H_i defect in amorphous In-Ga-Zn oxide, cation ratio In:Ga:Zn = 10:1:1, 177-atom supercell, sample 6 | HSE06 + transition-state theory with r2SCAN prefactors (remark: a learned potential made the glass; the activation energy is too high, to judge by measurements) | activation energy for defect diffusion (charge +1, 100–400 °C): 1.21 eV | log₁₀(D₀ / cm² s⁻¹) for charge state +1, 100–400 °C: -1.3
cation–anion co-doped tetragonal ZrO$_2$ (P42/nmc) with La on 12.5% of cation sites and F on 6.25% of anion sites, cell and ions relaxed to zero stress, single Zr$_{28}$La$_4$O$_{60}$F$_4$ SQS cell | PBEsol (remark: not checked against measurements; the tetragonal cell is distorted, and is tetragonal only on average) | calculated band gap (counting any defect levels): 3.93 eV
H-transfer step from adsorbed PH$_2$ to the Ru(0001) surface, PH$_2$* → PH* + H* | harmonic transition-state theory on rev-vdW-DF2 (remark: this method missed its lab check on barriers; the saddle is mainly another motion than the bond's breaking) | log10 of the rate constant of the forward reaction in s⁻¹ at 200 °C: 9.2 | log10 of the rate constant of the forward reaction in s⁻¹ at 300 °C: 9.8 | log10 of the rate constant of the forward reaction in s⁻¹ at 400 °C: 10.2 | base-10 logarithm of the per-site reverse rate constant in s⁻¹ at 300 °C and unit coverages: 4.6
amorphous InGaZnO$_4$ with a low mass density of 5.24 g cm⁻³, In atom (bonded to 5 O at 2.02 to 2.26 Å), undefected host, quenched structure no. 6 | r2SCAN (remark: such values missed their lab check, which had only other elements; a learned potential made the glass) | ¹¹⁵In C_Q: -350 MHz | electric field gradient asymmetry parameter: 0.44